Simulation summary

At the MS2 level, PbTiO3 (Amm2) shows a theoretical band gap of 2.38 eV.
At the GGA-PBEsol level, an isolated sheet of Mo2SeS3 shows a theoretical band gap of 1.73 eV.
At the GGA-PBE level, Ga3AsSb2 (No. 44) (uniaxial strain ε = -0.5% along [010]) shows a theoretical band gap of 0.00 eV.
According to HSEsol, Al2PN (No. 115) has a theoretical band gap of 0.00 eV.
At the HSEsol level, GaTaAs2I2 (No. 6) (external pressure of 1 GPa) shows a theoretical band gap of 0.28 eV.
According to HSE06, Al2BAs3 (No. 156) has a theoretical band gap of 1.02 eV.
At the HSE06 level, LaScHf2O7 (No. 5) (C2 configuration, 100% heteroatomic pairs) shows a theoretical band gap of 5.74 eV.
According to GLLB-SC, SiO2 (No. 180) (+1% isotropic strain within the (0001) plane) has a theoretical band gap of 9.55 eV. Experiment gives unstrained SiO2 (amorphous, fused silica) a band gap of 9.0 eV (298 K).
At the GFN1-xTB (tight binding) level, anti-CdI2-type Ti2O (external pressure of 6 GPa) shows a theoretical band gap of 0.00 eV.
According to r²SCAN, RbAu4Al6 (No. 187) has a theoretical band gap of 0.00 eV.
According to MS2, Cu2TeSe (No. 187) (-2% isotropic strain within the (0001) plane) has a theoretical band gap of 0.00 eV.
At the GW (G₀W₀@PBE) level, KNaH2Te2 (No. 6) (+3.6% axial strain along [010] at fixed cross-section) shows a theoretical band gap of 3.74 eV.